First-principles data

Compound  Space group  System  Functional  Remark  Log10 of the permeability in atoms/(m s) (100 °C)  Log10 of the permeability in atoms/(m s) (400 °C)  Log10 of the permeability in atoms/(m s) (800 °C)
hexagonal ruthenium  P6_3/mmc, No. 194  diffusion of interstitial O, in the fastest direction, along [001], under 1 bar each of H2O and H2, as if the solution stayed dilute and no compound formed  PBEsol + harmonic transition-state theory on rescaled r2SCAN geometries and vibrations  the same calculation in r2SCAN missed its lab check on diffusivities; reaching this path from the most stable site may cost more  -44.6  -15.7  -2.2
tetragonal copper dialuminide  I4/mcm, No. 140  diffusion of interstitial S, in the fastest direction, along [001], under 1 bar each of H2S and H2, as if the solution stayed dilute and no compound formed  RPBE + harmonic transition-state theory on rescaled r2SCAN geometries and vibrations  not checked against measurements  -2.8  7.3  12.1
AuAl2  Fm-3m  F migration by the interstitial mechanism, under 1 bar each of HF and H2, as if the solution stayed dilute and no compound formed  RPBE + harmonic transition-state theory on rescaled r2SCAN geometries and vibrations  not checked against measurements; the barrier differs much at the rougher settings that chose the path; in at least one functional the barrier is too small to resolve  2.6  9.6  13.0
cubic iridium  Fm-3m, No. 225  diffusion of interstitial C, under 1 bar each of CH4 and H2, as if the solution stayed dilute and no compound formed  r2SCAN+rVV10 + harmonic transition-state theory on rescaled r2SCAN geometries and vibrations  the same calculation in r2SCAN missed its lab check on diffusivities  -42.7  -11.3  3.6
cubic nickel monoaluminide  Pm-3m, No. 221  diffusion of interstitial F, under 1 bar each of HF and H2, as if the solution stayed dilute and no compound formed  r2SCAN + harmonic transition-state theory  not checked against measurements  -25.8  -6.3  2.9
cubic tantalum  Im-3m, No. 229  diffusion of interstitial O, under 1 bar of O2, as if the solution stayed dilute and no compound formed  PBEsol + harmonic transition-state theory on rescaled r2SCAN geometries and vibrations  the same calculation in r2SCAN missed its lab check on diffusivities; beyond the dilute limit, so only a formal value  55.4  38.6  30.9
cubic AlMo3  Pm-3n, No. 223  diffusion of interstitial O, under 1 bar of O2, as if the solution stayed dilute and no compound formed  RPBE + harmonic transition-state theory on rescaled r2SCAN geometries and vibrations  not checked against measurements  7.2  12.1  14.4
hexagonal vanadium disilicide  P6_222, No. 180  diffusion of interstitial H, no tunneling, in the fastest direction, along [001], under 1 bar of H2, as if the solution stayed dilute and no compound formed  r2SCAN+rVV10 + harmonic transition-state theory on rescaled r2SCAN geometries and vibrations  not checked against measurements  0.7  8.8  12.6